DD-PBE0 on HSE06 geometries predicts that interstitial Si in 3C-SiC in F-43m (3C polytype, charge +2, spin 1, about C3v symmetry, nucleus: Si with 4 C at 1.82 to 2.01 Å and 1 Si at 2.38 Å, 2.38 Å from the atom with the most spin, mean of 3 alike) (remark: the ground state is unsure; the cell is far too small for this state; the isotropic part lacks core polarization) has an A_iso(²⁹Si) of -2.18 MHz and a silicon-29 dipolar hyperfine coupling constant (A∥ − A_iso)/2 of -0.66 MHz.
PBEsol on HSE06 geometries predicts that Cl_i in diamond cubic elemental silicon (charge 0, spin 1/2, about C2 symmetry, nucleus: Si with 4 Si at 2.35 to 2.36 Å, 3.25 Å from the atom with the most spin, mean of 2 alike) (remark: the cell is far too small for this state; sensitive to the k-mesh; the isotropic part lacks core polarization) has an A_iso(²⁹Si) of -13.5 MHz and a silicon-29 dipolar hyperfine coupling constant (A∥ − A_iso)/2 of 0.22 MHz.